{"formula": "Fe4Pt4Ni", "sg": "I4/mmm", "xc": "HISS", "electronic DOS in a window of about ±0.2 eV centered on the Fermi energy [states/eV per atom]": 0.248, "spin polarisation near the Fermi level [%]": -9.66, "largest atomic spin magnetic moment [Bohr magnetons]": 3.345}
{"formula": "AsSeCl", "sg": "#186", "xc": "rVV10", "orientationally averaged effective hole mass (harmonic average) [m₀]": 0.733, "VRH shear modulus G [GPa]": 17.82, "Young's modulus (Voigt–Reuss–Hill average) [GPa]": 45.27, "elastic stiffness coefficient c11 [GPa]": 78.52, "elastic stiffness coefficient c12 [GPa]": 27.27}
{"formula": "Si5C", "sg": "#164", "case": "neutral Si vacancy defect (site 2 of 5), silicon-rich, 36 atoms/cell", "xc": "HSE", "remark": "doubtful: it includes the strain energy of another functional's geometry", "defect formation energy [eV]": 2.7}
{"formula": "Al4Ga2P3Sb3", "sg": "#6", "xc": "r²SCAN", "cell parameter a [angstrom]": 7.125, "lattice constant b [angstrom]": 4.113, "c-axis lattice parameter [angstrom]": 10.08}
{"formula": "Au3Sb2", "sg": "#72", "case": "Sn on the Sb site, 1-in-12 replacement", "xc": "SOGGA11", "remark": "doubtful: it includes the strain energy of another functional's geometry", "substitution energy [eV]": -0.4}
{"formula": "BiTeSe4", "sg": "#2", "xc": "OFR2", "electronic DOS in a window of about ±0.4 eV centered on the Fermi energy [states/eV per atom]": 0.568}
{"formula": "Ir3W", "sg": "#221", "xc": "vdW-DF2", "electronic DOS in a window of about ±0.4 eV centered on the Fermi energy [states/eV per atom]": 0.810}
{"formula": "NiMnPd6S8", "sg": "#10", "xc": "r²SCAN", "volumetric mass density [g/cm^3]": 6.084, "mean nearest-neighbor separation [angstrom]": 2.307, "cell parameter a [angstrom]": 6.386, "lattice constant b [angstrom]": 6.610, "c-axis lattice parameter [angstrom]": 6.527, "angle between the a and c axes of the conventional cell [°]": 92.38}
{"formula": "TiSn3S7Se", "sg": "R3m", "case": "neutral Se interstitial, 24-atom cell", "xc": "r²SCAN", "remark": "doubtful", "total magnetization of the cell [Bohr magnetons]": 0.497, "largest atomic spin magnetic moment [Bohr magnetons]": 0.194}
{"formula": "GaNbO4", "sg": "P2/c", "case": "(010) surface, 5.6 Å film", "xc": "r²SCAN+D3(BJ)-ATM", "remark": "doubtful: the cells may differ in a second way, such as a distortion that only some of them made, so their differences needn't come from the stated change", "CBM depth below vacuum [eV]": 3.7}
{"formula": "Mg3Y2Co2", "sg": "P2/m", "xc": "r²SCAN+rVV10", "electronic DOS in a window of about ±0.4 eV centered on the Fermi energy [states/eV per atom]": 0.760}
{"formula": "CdI2-type HfSe2", "xc": "r²SCAN+rVV10", "cell parameter a [angstrom]": 3.757, "c-axis lattice parameter [angstrom]": 6.245, "experiment": "a = 3.748 Å (CdI2 type)"}
{"formula": "NiVGe (001)", "sg": "#62", "case": "thickness t = 10.5 Å", "xc": "OFR2", "electronic DOS in a window of about ±0.2 eV centered on the Fermi energy [states/eV per atom]": 0.831}
{"formula": "SnZnSe2", "sg": "Pmmn", "case": "neutral H interstitial, 32-atom cell, from the pure elements", "xc": "MACE-MPA-0 (machine-learned potential)", "defect formation energy [eV]": 1.3}
{"formula": "Mo2STe3", "case": "sheet", "xc": "HSE12", "remark": "doubtful", "CBM depth below vacuum [eV]": 4.0}
{"formula": "GaCoRuV (110)", "sg": "#216", "case": "thickness t = 4.1 Å", "xc": "LDA", "net magnetic moment μ [μB/atom]": 0.0}
{"formula": "ZnCu2GeTe4", "sg": "#82", "case": "Cr on the Ge site, 1-in-4 replacement", "xc": "PBEsol+DMFT", "largest long-lived d-shell local moment in the paramagnetic state [Bohr magnetons]": 4.037, "max. d-shell μ_inst [Bohr magnetons]": 4.179}
{"formula": "Pb3ZnCa5", "sg": "#193", "xc": "vdW-DF3-opt1", "electronic DOS in a window of about ±0.4 eV centered on the Fermi energy [states/eV per atom]": 0.619}
{"formula": "AuPd3Te8", "sg": "#12", "case": "neutral Te vacancy defect (site 3 of 3), relative to the pure elements, supercell of 36 atoms", "xc": "r²SCAN+rVV10", "defect formation energy [eV]": 1.4}
{"formula": "PdNbZr2 (110)", "sg": "#123", "case": "thickness t = 7.1 Å", "xc": "HISS", "WF [eV]": 4.1}
{"formula": "CuFeHf2", "sg": "#123", "xc": "GGA-PBEsol", "elastic stiffness coefficient c12 [GPa]": 109.1, "elastic stiffness coefficient c13 [GPa]": 142.0, "elastic stiffness coefficient c33 [GPa]": 205.5, "elastic stiffness coefficient c44 [GPa]": 48.66, "largest atomic spin magnetic moment [Bohr magnetons]": 0.252, "Poisson's ratio (Voigt–Reuss–Hill average)": 0.370}
{"formula": "BeCd3S4", "sg": "I-42m", "case": "(100) surface, 14.0 Å film", "xc": "r²SCAN+rVV10", "E_vac − E_VBM [eV]": 6.4}
{"formula": "Si2CGe", "sg": "#12", "xc": "r²SCAN-L", "electronic DOS in a window of about ±0.2 eV centered on the Fermi energy [states/eV per atom]": 0.105}
{"formula": "WAl12", "sg": "Im-3", "xc": "rev-vdW-DF2", "electronic DOS in a window of about ±0.4 eV centered on the Fermi energy [states/eV per atom]": 0.326}
{"formula": "antifluorite Mg2Ge", "xc": "HSE", "calculated width of the largest electronic gap close to EF [eV]": 0.516, "calculated energy gap between occupied and unoccupied states [eV]": 0.516, "experiment": "band gap 0.54 eV (antifluorite, 298 K)"}
{"formula": "SnRu2Cr", "sg": "#166", "xc": "revTPSS", "largest atomic spin magnetic moment [Bohr magnetons]": 2.340}
{"formula": "Sn2Ge3SeTe4 (100)", "sg": "#44", "case": "thickness t = 8.4 Å", "xc": "HSE12s", "CBM depth below vacuum [eV]": 4.1}
{"formula": "CoMo5Nb6 (001)", "sg": "#71", "case": "thickness t = 6.7 Å", "xc": "r²SCAN", "E_surf [J m⁻²]": 2.8}
{"formula": "ordered CaGa1.5Al0.5 (010)", "sg": "#8", "case": "thickness t = 4.5 Å", "xc": "HSE", "WF [eV]": 3.8}
{"formula": "Sn6Si3Ge", "sg": "Imm2", "xc": "r²SCAN", "electronic DOS in a window of about ±0.4 eV centered on the Fermi energy [states/eV per atom]": 0.086, "VRH shear modulus G [GPa]": 34.18, "Young's modulus (Voigt–Reuss–Hill average) [GPa]": 85.08, "mixing enthalpy with respect to Imma Sn3Si2 and Imma Sn3Ge2 [meV per atom]": 2.443, "Poisson's ratio (Voigt–Reuss–Hill average)": 0.245, "Vickers hardness predicted by an empirical model [GPa]": 5.161}
{"formula": "NbV5IrAu", "sg": "Pmm2", "xc": "GGA-PBEsol", "V/N [Å³/atom]": 14}
{"formula": "Bi2Ti2O7", "sg": "C2/m", "case": "(110) surface, 16.7 Å film", "xc": "r²SCAN+D3(BJ)", "CBM depth below vacuum [eV]": 3.5}